Simulation summary

Measurements on AlAs (zincblende, F-43m) find a smallest direct gap of 3.1 eV (low temperature).
Q: What does PBEsol give for wurtzite AlAs (space group P63mc)?
A: The computed smallest direct gap is 1.686 eV.

Task: estimate the HSE06 result for the (100) surface plane of ZnMg4Se5 (space group I-4m2) (6.2 Å film).
Answer: computed smallest direct gap 3.340 eV